Calculated properties

gas-phase ligand exchange MoCp2Cl2 + AlCl3 → MoCpCl3 + AlCpCl2
functional: r2SCAN-D4//ωB97X-D3(BJ)
remark: not checked against measurements; one step's saddle wasn't found in DFT
H(TS) − H(separated reactants) at 298 K for triplet step 1 of 2: 25.1 kJ/mol

the gas-phase silylation IrCl(CO)3 + SiH2Cl2 → Ir(SiHCl2)(CO)3 + HCl
functional: ωB97M-V//ωB97X-D3(BJ)
remark: not checked against measurements
enthalpy of the singlet transition state for step 1 of 2 relative to the separated reactants at 298 K: 15.1 kJ/mol

the gas-phase reaction CoCp(CO)2 + SiF(OSiH3)3 → CoF(CO)2 + Si(OSiH3)3(cyclo[CHCHCHCHCH]), second reactant: a molecular model of a fluoride; surface modeled: silica
functional: PBE0-D3(BJ)//ωB97X-D3(BJ)
remark: not checked against measurements; another of the model's groups binds in the highest saddle, which may lie too low
enthalpy of the singlet transition state for step 1 of 2 relative to the separated reactants at 298 K: 201.7 kJ/mol

formation of Ru(SiCl3)Cl(CO)3 from RuCl2(CO)3 and SiCl2 via gas-phase insertion
functional: ωB97M-V//ωB97X-D3(BJ) (ωB97X-V for some structures)
remark: this method missed its lab check on activation energies
enthalpy of the singlet transition state for step 2 of 2 relative to the separated reactants at 298 K: -213.8 kJ/mol

the gas-phase ligand exchange Ti(CH3)Cl3 + Al(C2H5)3 → Ti(C2H5)Cl3 + Al(C2H5)2(CH3)
functional: ωB97M-V//ωB97X-D3(BJ)
remark: not checked against measurements
enthalpy of the singlet transition state for step 2 of 2 relative to the separated reactants at 298 K: 4.3 kJ/mol

gas-phase ligand exchange W((CH3)3CN)2(N(CH3)2)2 + BH3 → WH((CH3)3CN)2(N(CH3)2) + BH2N(CH3)2
functional: PW6B95-D3(BJ)//ωB97X-D3(BJ)
remark: not checked against measurements
enthalpy of the singlet transition state for step 2 of 2 relative to the separated reactants at 298 K: -101.3 kJ/mol

gas-phase reaction Pt(CH3)2(cod) + SiH2I2 → Pt(CH3)I(cod) + SiH2ICH3, cod: 1,5-cyclooctadiene
functional: PW6B95-D3(BJ)//ωB97X-D3(BJ)
remark: not checked against measurements; part of the path wasn't followed, so the barrier may be higher
enthalpy of the singlet transition state for step 1 of 2 relative to the separated reactants at 298 K: 69.2 kJ/mol

the gas-phase ligand exchange MoH(O)2Br + AlH3 → MoH2(O)2 + AlH2Br
functional: CCSD(T)//ωB97X-D3(BJ)
remark: not checked against measurements; its basis overbinds saddles with such heavy atoms, so the barrier is probably too low
enthalpy of the singlet transition state for step 1 of 2 relative to the separated reactants at 298 K: -87.3 kJ/mol

gas-phase formation of Si(NH2)4 and HBr from SiBr(NH2)3 and NH3 by protonolysis
functional: CCSD(T)//ωB97X-D3(BJ)
remark: the same calculation in ωB97M-V missed its lab check on activation energies; its basis overbinds saddles with such heavy atoms, so the barrier is probably too low
enthalpy of the singlet transition state for step 1 of 2 relative to the separated reactants at 298 K: 51.2 kJ/mol

gas-phase reaction Mo(N(CH3)2)4 + cyclo[NHSiH2NHSiH2] → Mo(NHSiH2NHSiH2N(CH3)2)(N(CH3)2)3, second reactant: a molecular model of a silazane ring of two Si; surface modeled: silicon nitride
functional: PW6B95-D3(BJ)//ωB97X-D3(BJ)
remark: not checked against measurements; a structure keeps a stray imaginary mode; part of the path wasn't followed, so the barrier may be higher; one step's saddle wasn't found in DFT
enthalpy of the singlet transition state for step 1 of 2 relative to the separated reactants at 298 K: -6.8 kJ/mol

the gas-phase oxidative addition Ru(dmbd)(CO)2 + PH3 → RuH(dmbd)(PH2)(CO)2, dmbd: 2,3-dimethylbutadiene
functional: ωB97M-V//ωB97X-D3(BJ)
remark: this method missed its lab check on activation energies; a lower saddle may exist
enthalpy of the singlet transition state for step 2 of 2 relative to the separated reactants at 298 K: -45.8 kJ/mol

gas-phase protolysis Pt(CH3)3Cp + HBr → Pt(CH3)2CpBr + CH4
functional: ωB97M-V//ωB97X-D3(BJ)
remark: this method missed its lab check on activation energies
enthalpy of the singlet transition state for step 1 of 2 relative to the separated reactants at 298 K: 97.9 kJ/mol

ligand redistribution ReF6(g) + AlI3(g) → ReF5I(g) + AlFI2(g)
functional: ωB97M-V//ωB97X-D3(BJ)
remark: not checked against measurements; strong spin-orbit coupling is left out
enthalpy of TS 2 of 2 at 298 K relative to the separated reactants, doublet surface: -13.1 kJ/mol

gas-phase formation of Ta(OH)3I2 and HI from Ta(OH)2I3 and H2O by protonolysis
functional: PBE0-D3(BJ)//ωB97X-D3(BJ)
remark: the same calculation in ωB97M-V missed its lab check on activation energies
enthalpy of the singlet transition state for step 1 of 2 relative to the separated reactants at 298 K: -13.6 kJ/mol

gas-phase protolysis Ru(dmpd)2 + HI → Ru(dmpd)I + Hdmpd, Hdmpd: 2,4-dimethyl-1,3-pentadiene, dmpd: 2,4-dimethylpentadienyl
functional: PW6B95-D3(BJ)//ωB97X-D3(BJ)
remark: the same calculation in ωB97M-V missed its lab check on activation energies
enthalpy of the singlet transition state for step 2 of 2 relative to the separated reactants at 298 K: -1.9 kJ/mol

gas-phase ligand exchange Ru(CH3)Cp(CO)2 + GeH4 → RuHCp(CO)2 + GeH3CH3
functional: r2SCAN-D4//ωB97X-D3(BJ)
remark: not checked against measurements; part of the path wasn't followed, so the barrier may be higher; a far lower saddle may exist
enthalpy of the singlet transition state for step 1 of 2 relative to the separated reactants at 298 K: 169.4 kJ/mol

gas-phase reaction of (acac)Rh(cod) with SiHCl3 to form Rh(SiCl3)(cod) and enolic acetylacetone, Hacac: acetylacetone (enol), acac: acetylacetonate, cod: 1,5-cyclooctadiene
functional: r2SCAN-D4//ωB97X-D3(BJ)
remark: not checked against measurements
enthalpy of the singlet transition state for step 2 of 2 relative to the separated reactants at 298 K: 53.6 kJ/mol

the gas-phase oxidative addition RhCl(CO)2 + GeH4 → RhH(GeH3)Cl(CO)2
functional: r2SCAN-D4//ωB97X-D3(BJ)
remark: the same calculation in ωB97M-V missed its lab check on activation energies
enthalpy of the singlet transition state for step 2 of 2 relative to the separated reactants at 298 K: -73.7 kJ/mol

gas-phase silylation Ir(hfac)(CO)2 + SiH4 → Ir(SiH3)(CO)2 + Hhfac, Hhfac: hexafluoroacetylacetone (enol), hfac: hexafluoroacetylacetonate
functional: PBE0-D3(BJ)//ωB97X-D3(BJ)
remark: not checked against measurements
enthalpy of the singlet transition state for step 2 of 2 relative to the separated reactants at 298 K: 61.7 kJ/mol

gas-phase protolysis Ru(CH2CHCH2)2(cod) + HI → Ru(CH2CHCH2)(cod)I + CH3CHCH2, cod: 1,5-cyclooctadiene
functional: PW6B95-D3(BJ)//ωB97X-D3(BJ)
remark: the same calculation in ωB97M-V missed its lab check on activation energies
enthalpy of the singlet transition state for step 1 of 2 relative to the separated reactants at 298 K: 32.3 kJ/mol

gas-phase ligand exchange NbH3Cp2 + AlCl3 → NbH3CpCl + AlCpCl2
functional: PW6B95-D3(BJ)//ωB97X-D3(BJ)
remark: not checked against measurements
enthalpy of the singlet transition state for step 1 of 2 relative to the separated reactants at 298 K: 66.2 kJ/mol

the gas-phase ligand exchange Mo(CH2CHCH2)Cp(CO)2 + AlI3 → MoCpI(CO)2 + Al(CH2CHCH2)I2
functional: r2SCAN-D4//ωB97X-D3(BJ)
remark: not checked against measurements
enthalpy of the singlet transition state for step 1 of 2 relative to the separated reactants at 298 K: 45.1 kJ/mol

gas-phase ligand exchange Ir(Me-amd)(CO)2 + Si2H6 → IrH(CO)2 + CH3NC(CH3)N(CH3)SiH2SiH3, Me-amd: N,N'-dimethylacetamidinate
functional: PBE0-D3(BJ)//ωB97X-D3(BJ)
remark: not checked against measurements
enthalpy of the singlet transition state for step 2 of 2 relative to the separated reactants at 298 K: 42.4 kJ/mol

gas-phase reaction of (acac)Rh(cod) with SiH2Cl2 to form Rh(SiHCl2)(cod) and enolic acetylacetone, Hacac: acetylacetone (enol), acac: acetylacetonate, cod: 1,5-cyclooctadiene
functional: PW6B95-D3(BJ)//ωB97X-D3(BJ)
remark: not checked against measurements
enthalpy of the singlet transition state for step 2 of 2 relative to the separated reactants at 298 K: 69.5 kJ/mol

gas-phase addition Mo((CH3)3CN)2(N(CH3)2)2 + BH3 → MoH(BH2NC(CH3)3)((CH3)3CN)(N(CH3)2)2
functional: ωB97M-V//ωB97X-D3(BJ)
remark: not checked against measurements
enthalpy of the singlet transition state for step 2 of 2 relative to the separated reactants at 298 K: -83.7 kJ/mol

reaction of gaseous Mo(CH2CHCH2)Cp(CO)2 with Al(CH3)2Cl to give MoCpCl(CO)2 and Al(CH2CHCH2)(CH3)2
functional: ωB97M-V//ωB97X-D3(BJ)
remark: not checked against measurements; one step's saddle wasn't found in DFT
enthalpy of the singlet transition state for step 1 of 2 relative to the separated reactants at 298 K: 93.3 kJ/mol

homogeneous gas-phase silylation step PtCl2(CO)2 + SiHCl3 → Pt(SiCl3)Cl(CO)2 + HCl
functional: r2SCAN-D4//ωB97X-D3(BJ)
remark: not checked against measurements; a lower saddle may exist
enthalpy of the singlet transition state for step 2 of 2 relative to the separated reactants at 298 K: 85.8 kJ/mol

ligand redistribution ReF6(g) + AlH3(g) → ReHF5(g) + AlH2F(g)
functional: CCSD(T)//ωB97X-D3(BJ)
remark: not checked against measurements; strong spin-orbit coupling is left out; its basis overbinds saddles with such heavy atoms, so the barrier is probably too low
enthalpy of TS 2 of 2 at 298 K relative to the separated reactants, doublet surface: -121.6 kJ/mol

gas-phase reaction Ru(cyclo[CHCHCHCHN])(EtCp) + Si(NH2)4 → Ru(cyclo[CHCHCHCHN])(NH2) + Si(NH2)3(cyclo[C(CH2CH3)CHCHCHCH]), second reactant: a molecular model of an amino group; surface modeled: silicon nitride
functional: ωB97M-V//ωB97X-D3(BJ)
remark: not checked against measurements
enthalpy of the singlet transition state for step 2 of 2 relative to the separated reactants at 298 K: 230.5 kJ/mol

gas-phase oxidative addition Ru(cymene) + HF → RuH(cymene)F, cymene: p-cymene
functional: PW6B95-D3(BJ)//ωB97X-D3(BJ) (ωB97X-V for some structures)
remark: the same calculation in ωB97M-V missed its lab check on activation energies; one step's saddle wasn't found in DFT
enthalpy of the singlet transition state for step 2 of 2 relative to the separated reactants at 298 K: 23.2 kJ/mol

ligand redistribution ZrF4(g) + SiH2Cl2(g) → ZrHF3(g) + SiHCl2F(g)
functional: CCSD(T)//ωB97X-D3(BJ)
remark: not checked against measurements; its basis overbinds saddles with such heavy atoms, so the barrier is probably too low
enthalpy of the singlet transition state for step 1 of 2 relative to the separated reactants at 298 K: 65.8 kJ/mol

gas-phase formation of Mo(CH2CHCH2)3I and CH3CHCH2 from Mo(CH2CHCH2)4 and HI by protonolysis
functional: PBE0-D3(BJ)//ωB97X-D3(BJ)
remark: the same calculation in ωB97M-V missed its lab check on activation energies
enthalpy of the singlet transition state for step 2 of 2 relative to the separated reactants at 298 K: 21.2 kJ/mol